First-principles data

- polar Pca2₁ phase of ZrO2 with 6.25 cat.% Ce, Zr30Ce2O64 SQS (one configuration), (001) film, in-plane strain -1% biaxial, single domain, long axis labelled 1, polarization axis labelled 3 with its sense taken from the fluorite parent: r2SCAN+rVV10 (remark: not checked against measurements) e33 -1.45 C/m2, e31 -1.18 C/m2, e32 -1.91 C/m2, e15 -0.11 C/m2, e24 0.79 C/m2
- polar orthorhombic (space group No. 29) ZrO2 co-substituted with Al (3.12% of cation sites) and Y (3.12% of cation sites) plus compensating O-site vacancies (1.56% of O sites), unstressed, one Zr30AlYO63 special quasi-random structure, single-domain, long axis labelled 1, positive 3 along the polarization relative to the fluorite parent phase: PBEsol (remark: not checked against measurements) e33 -1.55 C/m2, e31 -1.56 C/m2, e32 -1.69 C/m2, e15 -0.20 C/m2, e24 0.84 C/m2
- Hf0.5Zr0.5O2:Ga (Pca2₁, 6.25% cation-site substitution, 1.56% of O sites vacant for charge balance), Hf15Zr15Ga2O63 SQS (one configuration), (001) film, in-plane strain -1% biaxial, single domain, long axis labelled 1, polarization axis labelled 3 with its sense taken from the fluorite parent: PBEsol (remark: not checked against measurements) e33 -0.77 C/m2, e31 -0.72 C/m2, e32 -1.49 C/m2, e15 -0.06 C/m2, e24 0.99 C/m2
- polar Pca2₁ phase of ZrO2 with 3.12 cat.% Si, unstressed, one Zr31SiO64 special quasi-random structure, single-domain, long axis labelled 1, positive 3 along the polarization relative to the fluorite parent phase: HSE06 (remark: not checked against measurements) e33 -1.60 C/m2, e31 -2.29 C/m2, e32 -1.84 C/m2, e15 -0.48 C/m2, e24 0.74 C/m2
- polar orthorhombic (Pca21) ZrO2 with La on 12.5% of the cation sites, Ce on 6.25% of the cation sites and compensating vacancies on 3.12% of the O sites, stress-free, one quasi-random Zr26La4Ce2O62 cell, single domain, axis 1 the long one and 3 along the polarization as counted from fluorite: r²SCAN (remark: not checked against measurements; the polar phase is strongly distorted) e33 -0.64 C/m2, e31 -0.75 C/m2, e32 -0.84 C/m2, e15 0.15 C/m2, e24 0.55 C/m2
- wurtzite ZnO alloyed with Mg at 25% of cation sites, where Mg-containing and Mg-free basal cation planes alternate, Zn36Mg12O48 supercell, cell relaxed to zero stress, no domain walls: r2SCAN+rVV10 (remark: not checked against measurements) e33 1.41 C/m2, e31 -0.65 C/m2, e15 -0.50 C/m2, e31,f piezoelectric coefficient of a substrate-clamped film -1.42 C/m2
- Hf0.5Zr0.5O2:Sr (Pca2₁, 3.12% cation-site substitution, 1.56% of O sites vacant for charge balance), Zr16Hf15SrO63 SQS (one configuration), (111) film, in-plane strain +3% biaxial, single domain, long axis labelled 1, polarization axis labelled 3 with its sense taken from the fluorite parent: LDA (remark: not checked against measurements; functionals disagree widely) e33 -1.20 C/m2
- wurtzite AlN with Li on 8.33% of the cation sites and Hf on 16.7% of the cation sites, stress-free, one quasi-random Al36Hf8Li4N48 cell, single domain: r²SCAN (remark: not checked against measurements) e33 2.28 C/m2, e31 -0.60 C/m2, e15 -0.35 C/m2, e31,f piezoelectric coefficient of a substrate-clamped film -1.73 C/m2